Computed values

- Mg2ZrTiNi4Bi4 (I-4): PBEsol formation energy -0.36 eV/atom
- SrCa2Ir (Cmcm): PET-MAD-S 1.6 (machine-learned potential) formation energy -0.27 eV/atom
- Ba2SrSb2 (P-3m1): LDA (remark: doubtful: it includes the strain energy of another functional's geometry) formation energy -1.00 eV/atom
- Ti3TaC3 (Cmcm): HSE06 formation energy -0.90 eV/atom
- InGaS3 (P61): PBEsol formation energy -0.66 eV/atom
- Rb2PtH6 (Fm-3m): r2SCAN formation energy -0.47 eV/atom
- Sb2STe2 (R-3m): TM (remark: doubtful: it includes the strain energy of another functional's geometry) formation energy -0.21 eV/atom
- BaSi2 (C2/m): PET-MAD-S 1.6 (machine-learned potential) formation energy -0.37 eV/atom [experimental value: BaSi2 (Pnma): formation enthalpy = -36.6 kcal/mol (298 K)]
- MnGeS4 (C2/m), sheet, 1 layer: LDA (remark: doubtful: it includes the strain energy of another functional's geometry) formation energy -0.43 eV/atom
- antimony(III) selenide (P21/m): HSE06 formation energy -0.23 eV/atom [experimental value: Sb2Se3 (phase not stated): formation enthalpy = -133 kJ/mol (298.15 K, derived from enthalpy of mixing at 935 K, liquid mixing calorimetry)]
- Ca5Ag (C2/m): OFR2 (remark: doubtful: it includes the strain energy of another functional's geometry) formation energy -0.05 eV/atom
- Fe2Si (P-62m): PBEsol formation energy -0.39 eV/atom [experimental value: Fe2Si (phase not stated): formation enthalpy = -77.9 kJ/mol]
- Mn4ZrTiSe8 (P-1): PBEsol formation energy -0.69 eV/atom
- AgCuSb (P4/nmm): r2SCAN formation energy 0.06 eV/atom
- Ti4NiZn (P4/mmm): WC (remark: doubtful: it includes the strain energy of another functional's geometry) formation energy -0.24 eV/atom
- MnCo3Ru2 (Amm2): MS-PBEl (remark: doubtful: it includes the strain energy of another functional's geometry) formation energy 0.18 eV/atom
- W2Mo2S2Te5Se (Cm): r2SCAN+D3(BJ) formation energy -0.43 eV/atom
- Hf2NbSb (P4/mmm): r2SCAN-L (remark: doubtful: it includes the strain energy of another functional's geometry) formation energy -0.33 eV/atom
- 1T-TaS2 (P-3m1), sheet, 1 layer: rev-vdW-DF2 formation energy -1.11 eV/atom
- In2Ge2O7 (Fd-3m): TPSS (remark: doubtful: it includes the strain energy of another functional's geometry) formation energy -1.67 eV/atom
- ZrNi2Sn (P63/mmc): LDA (remark: doubtful: it includes the strain energy of another functional's geometry) formation energy -0.50 eV/atom
- Mg6InBi5 (P-1): r2SCAN formation energy -0.14 eV/atom
- PdCu8 (I4/mmm): N12 formation energy -0.05 eV/atom
- Y3AuZn2Ga3 (P-62m): LDA (remark: doubtful: it includes the strain energy of another functional's geometry) formation energy -0.65 eV/atom
- Mn8Co4Si3Ge (P-43m): PET-OMat-S (machine-learned potential) formation energy -0.35 eV/atom
- ordered BaIn2.5Al1.5 (P-4m2): r2SCAN formation energy -0.41 eV/atom
- TiNbMo (P3m1): PET-OMAD-S (machine-learned potential) formation energy -0.09 eV/atom
- CoCu2Al4 (R-3m): r2SCAN+rVV10 (remark: doubtful: it includes the strain energy of another functional's geometry) formation energy -0.12 eV/atom
- Zr6IrTeSe (P-62c): PBEsol formation energy -0.80 eV/atom
- La2ScTe2S2 (I4/mmm): PBEsol formation energy -1.81 eV/atom
- HfSnPtS6 (Cm): MACE-MPA-0+D3(BJ) (machine-learned potential) formation energy -0.86 eV/atom
- TaCo4Al5 (P4/mmm): HSE06 (remark: doubtful: it includes the strain energy of another functional's geometry) formation energy -0.42 eV/atom